{"formula": "GaAlS3", "sg": "Cmc21", "case": "(010) surface", "xc": "r2SCAN+rVV10", "surface energy per unit area [J/m^2]": 0.15}